First-principles data

As measured, Te (hexagonal, P3121) has a band gap of 0.34 eV.
Task: estimate the HISS+SOC result for Te (P212121).
Answer: calculated band gap E_g 0.83 eV

Q: What does HISS give for NiSe₂ (I4₁/amd)?
A: The calculated band gap E_g is 0.00 eV.

Task: estimate the HISS+SOC result for Ge2SbSe3 (P21/m).
Answer: calculated band gap E_g 0.00 eV

Q: What does optB86b-vdW give for a 2D sheet of HfSn₂S₄Se₂ (C2/m) (thickness of 3 layers)?
A: The calculated band gap E_g is 0.43 eV.

Task: estimate the HSE06 result for Sc₄GaGeC₂ (P6̄m2).
Answer: calculated band gap E_g 0.00 eV

Task: estimate the HSE06 result for La₃Al₃Ga₂SnO₁₄ (P321).
Answer: calculated band gap E_g 5.54 eV

Task: estimate the HSE06 result for Al3BAsP3 (Cm).
Answer: calculated band gap E_g 1.81 eV

Task: estimate the TM result for the (110) facet of SnSeTe (C2/m) (slab thickness = 11.4 Å).
Answer: calculated band gap E_g 0.00 eV